Computed values

F-43m InSb(110) on I4/mmm Rb2CaH4(001) by r²SCAN+rVV10 with HSE06 band edges -> VBO (InSb − Rb2CaH4) 0.668 eV, CBO (InSb − Rb2CaH4) -3.54 eV
Fm-3m Xe(111) on Cmcm La3TaO7(110) by r²SCAN+rVV10 with HSE06 band edges -> VBO (Xe − La3TaO7) -2.58 eV, CBO (Xe − La3TaO7) -0.543 eV
NbAs2(20-1)/BeTe(110) interface by r²SCAN+rVV10 (remark: this method failed a lab check: work of separation) -> ideal work of separation (W_sep) 0.585 J/m^2
Zn2PN3(100)/HfO2(011) (Pbca) junction, coincidence cell 2 by r²SCAN+rVV10 with HSE06 band edges -> VBO (Zn2PN3 − HfO2) 1.96 eV, CBO (Zn2PN3 − HfO2) 0.167 eV
orthorhombic ZnTi3B4 in Pmmm, no. 47, (001) slab by r2SCAN -> workfunction 4.20 eV
TaC(100)/GaSe(0001) (P63/mmc) interface by r²SCAN+rVV10 (remark: this method failed a lab check: work of separation) -> ideal work of separation (W_sep) 0.607 J/m^2
monoclinic Sn2Be2AsP3 in C2, no. 5 by HSE06 with spin-orbit coupling where it matters, at 300 K -> density of states effective mass for electrons m_de with the HSE06 hybrid functional 0.81 mₑ
β-In0.25Ga1.75O3/β-Al0.75Ga1.25O3 heterostructure, strained to β-Al0.25Ga1.75O3 (010) by a dielectric-dependent hybrid with spin–orbit coupling (remark: this method failed a lab check: barrier for holes) -> VBO (β-In0.25Ga1.75O3 − β-Al0.75Ga1.25O3) -0.0725 eV